Calculated properties

1. N diffusion along the Σ3 (111)[1-10] symmetric tilt grain boundary in bcc Mo: DFT (PBEsol) (remark: the same calculation in r2SCAN missed its lab check) migration barrier of the interstitial N (along [1-10]) 1.99 eV, migration barrier of the interstitial N (along [11-2]) 2.03 eV
2. N diffusion along the coincidence interface between Cu (111) and Ru (0001), domain matching at 13:12 surface unit cells, 16.1° twist, Ru carrying strains of -2.7% and -2.7%: DFT (PBEsol) (remark: the same calculation in r2SCAN missed its lab check; an idealized interface) migration barrier of the interstitial N (along [-101]) 1.24 eV, migration barrier of the interstitial N (along [1-21]) 1.24 eV